DFT results

Co at the (11-23)[1-100] symmetric tilt grain boundary in hcp Ru, substitutional at Ru site, 1.21 solute atoms/nm² by PBEsol + Landauer transport (remark: the same calculation in r2SCAN missed its lab check on pure metals' clean boundaries; what a magnetic solute adds depends strongly on the functional; the functionals differ on the solute's moment; may not be converged) => solute contribution to the specific grain boundary resistance -0.011 fΩ m², resistance–area product (RA) 0.637 fΩ m², average electron reflection coefficient 52.4 %, area-normalized Landauer conductance 0.8228 ×10¹⁵ S/m²
oxygen interstitial in the asymmetric 61.9° (1 -5 5)/(-7 -1 1) coincidence boundary (Σ17) of bcc molybdenum, MLIP stability rank 51/60 (rank 1 most stable), solute coverage 0.71 atoms/nm² by LAK + Landauer transport (remark: the same calculation in r2SCAN missed its lab check on pure metals' clean boundaries) => solute contribution to the specific grain boundary resistance -0.027 fΩ m², resistance–area product (RA) 0.998 fΩ m², average probability that an electron coming from the (1 -5 5) grain is reflected 52.4 %, average probability that an electron coming from the (-7 -1 1) grain is reflected 55.1 %, area-normalized Landauer conductance 0.5386 ×10¹⁵ S/m²
F solutes at the asymmetric Σ75 52.2° (3 -4 0)/(2 -11 10) interface in fcc Cu, energetically lowest configuration sampled, 2.09 solute atoms per square nanometre by PBEsol + Landauer transport (remark: the same calculation in r2SCAN missed its lab check on pure metals' clean boundaries; includes any change in the boundary's own structure) => solute contribution to the specific grain boundary resistance 0.134 fΩ m²